* V_O + F near the interface of a-Al2O3 on bixbyite In2O3(001), in bixbyite In2O3, 7.3 Å from interface 1: r²SCAN (remark: one site in one model; not checked against measurements) binding energy (positive if bound) relative to interstitial F 7.2 Å into the bixbyite In2O3 (Fermi level at the VBM of bixbyite In2O3) 3.17 eV